DFT results

Calculations on SiH2 on an otherwise clean W(110) surface (adsorbed without dissociation, 0.88/nm²) with r2SCAN+rVV10 (remark: at best metastable, as a reacted form is lower in r2SCAN+rVV10) yield a net Bader charge on the adsorbate of -0.48 e and a work function change on adsorption of -0.15 eV. With rev-vdW-DF2, we obtain for CNH2 on the Si-terminated C49-TiSi2(021) surface (a < c < b) a net Bader charge on the adsorbate of -1.84 e, a work function change on adsorption (one adsorbate per 1.36 nm²) of -0.61 eV and a highest harmonic wavenumber of the adsorbate of 3391 cm-1. With r2SCAN+rVV10, we obtain for C2H6 adsorbate on a fluorinated α-Al2O3(0001) slab, 15.3 bridging F atoms/nm² (adsorbed without dissociation, 0.73/nm²) a net Bader charge on the adsorbate of 0.01 e and a vacuum level shift on adsorption of -0.01 eV. Calculations on Al(acac) adsorbed on Al/Sc-terminated Al3Sc(111) (acac: acetylacetonate) with rev-vdW-DF2 yield a net Bader charge on the adsorbate of -0.39 e, a work function change on adsorption (one adsorbate per 1.16 nm²) of -1.17 eV and a highest harmonic wavenumber of the adsorbate of 3115 cm-1. With rev-vdW-DF2, we obtain for cyclo[C(CHCH)CHCHCHCHCH] adsorbed on Mo(321) a net Bader charge on the adsorbate of -1.80 e, a work function change on adsorption (one adsorbate per 1.11 nm²) of -0.55 eV and a highest harmonic wavenumber of the adsorbate of 3074 cm-1. With rev-vdW-DF2, we obtain for O* on Si-terminated NiSi2(111) (* = surface-bound atom) a net Bader charge on the adsorbate of -1.35 e, a work function change on adsorption (one adsorbate per 1.15 nm²) of 0.73 eV and a highest harmonic wavenumber of the adsorbate of 866 cm-1. Calculations on CNH2(ads) on Al-terminated CuAl2(001), θ phase with rev-vdW-DF2 yield a net Bader charge on the adsorbate of -2.08 e, a work function change on adsorption (one adsorbate per 1.46 nm²) of -0.35 eV and a highest harmonic wavenumber of the adsorbate of 3409 cm-1. Calculations on RuCpEt(CO)2 adsorbed on β-Si3N4(0001) with 6.0 F and 6.0 NH per nm² (coverage 0.67 per nm², intact) with r2SCAN+rVV10 yield a net Bader charge on the adsorbate of 0.02 e and a vacuum level shift on adsorption of -0.38 eV. With r2SCAN+rVV10, we obtain for InCp adsorbed on bare β-Ga2O3(010) (adsorbed without dissociation, 0.73/nm²) (remark: partly dissociated, with a bond stretched by over 18%; the surface is metastable, as it has a lower form) a net Bader charge on the adsorbate of 0.46 e and a vacuum level shift on adsorption of -0.99 eV. With rev-vdW-DF2, we obtain for AlHF adsorbed on Rh(111) (remark: a bond is so stretched that an adsorbate may be little more than its pieces) a net Bader charge on the adsorbate of 1.04 e, a work function change on adsorption (one adsorbate per 1.01 nm²) of 0.41 eV and a highest harmonic wavenumber of the adsorbate of 1868 cm-1. With r2SCAN+rVV10, we obtain for AlMeCl2 adsorbed on bare NiAl(110) (coverage 1.08 per nm², intact) a net Bader charge on the adsorbate of -0.22 e and a work function change on adsorption of 0.12 eV. With r2SCAN+rVV10, we obtain for acetylacetone (enol) adsorbed on aminated monoclinic HfO2(001), with 3.8 bridging NH2 and 3.8 bridging OH per nm² (adsorbed without dissociation, 0.95/nm²) (remark: the surface is metastable, as it has a lower form; at best metastable, as a reacted form is lower in r2SCAN+rVV10) a net Bader charge on the adsorbate of -0.01 e and a vacuum level shift on adsorption of -0.95 eV. Calculations on N atom adsorbed on the clean Co(0001) surface (surface concentration 1.19E14 cm-2) with r2SCAN+rVV10 yield a net Bader charge on the adsorbate of -1.02 e, a work function change on adsorption of 0.06 eV and a magnitude of the adsorbate's Hirshfeld spin moment of 0.15 μB. With r2SCAN+rVV10, we obtain for pyridine adsorbed on bare NiSi(010), in the setting Pnma, whose b is the shortest axis (adsorbed without dissociation, 0.89/nm²) (remark: the thin slab distorts; the surface is metastable, as it has a lower form) a net Bader charge on the adsorbate of -1.45 e and a work function change on adsorption of -0.85 eV. Calculations on Hf(HN(CH3)2)(N(CH3)2)2(NH) adsorbed on Hf/N-terminated HfN(100) with rev-vdW-DF2 (remark: the program warned about an electronic state) yield a net Bader charge on the adsorbate of -0.62 e, a work function change on adsorption (one adsorbate per 1.54 nm²) of -0.84 eV and a highest harmonic wavenumber of the adsorbate of 3416 cm-1. Calculations on pyridine adsorbed on fluorinated bixbyite In2O3(111), with 3.4 bridging F per nm² (adsorbed without dissociation, 0.56/nm²) with r2SCAN+rVV10 yield a net Bader charge on the adsorbate of 0.12 e and a vacuum level shift on adsorption of -0.61 eV. Calculations on the C2H5/TiSi(210) adsorption system (Si-terminated surface, crystal axes chosen so that b < c < a) with rev-vdW-DF2 yield a net Bader charge on the adsorbate of -0.63 e, a work function change on adsorption (one adsorbate per 0.97 nm²) of -0.44 eV and a highest harmonic wavenumber of the adsorbate of 3002 cm-1. With r2SCAN+rVV10, we obtain for methanol on clean Al(111) (adsorbed without dissociation, 0.91/nm²) (remark: some Bader basins are ill defined) a net Bader charge on the adsorbate of -0.11 e. With rev-vdW-DF2, we obtain for tmm adsorbed on Mo/N-terminated β-Mo2N(001) (tmm: trimethylenemethane) (remark: the program warned about an electronic state) a net Bader charge on the adsorbate of -0.87 e, a work function change on adsorption (one adsorbate per 1.08 nm²) of -0.14 eV and a highest harmonic wavenumber of the adsorbate of 3081 cm-1. With rev-vdW-DF2, we obtain for cyclo[CH(SiH2)CHCHCHCH] adsorbed on Mo/Si-terminated tetragonal MoSi2(110) a net Bader charge on the adsorbate of -1.50 e, a work function change on adsorption (one adsorbate per 1.25 nm²) of -0.37 eV and a highest harmonic wavenumber of the adsorbate of 3076 cm-1. Calculations on CHCHCHCHC adsorbed on Ir(111) with rev-vdW-DF2 yield a net Bader charge on the adsorbate of -0.50 e, a work function change on adsorption (one adsorbate per 1.03 nm²) of -0.93 eV and a highest harmonic wavenumber of the adsorbate of 3068 cm-1. With rev-vdW-DF2, we obtain for atomic Al adsorbed on Ru(10-11) a net Bader charge on the adsorbate of 1.17 e, a work function change on adsorption (one adsorbate per 0.93 nm²) of -0.29 eV and a highest harmonic wavenumber of the adsorbate of 283 cm-1. Calculations on C2H6 on unpassivated RuAl(110) (adsorbed without dissociation, 1.00/nm²) with r2SCAN+rVV10 yield a net Bader charge on the adsorbate of -0.01 e and a work function change on adsorption of -0.48 eV. With rev-vdW-DF2, we obtain for CNH2 adsorbate on TaSi2(10-12), Si-terminated (remark: the surface itself rearranges) a net Bader charge on the adsorbate of -1.27 e, a work function change on adsorption (one adsorbate per 1.53 nm²) of -0.40 eV and a highest harmonic wavenumber of the adsorbate of 3409 cm-1.